DFT results

With dielectric-dependent PBE0, we obtain for the Ta0.7Dy0.3O2.2/4H-SiC interface (remark: a learned potential made the glass; 4f levels left out) a theoretical insulator gap of 5.837 eV.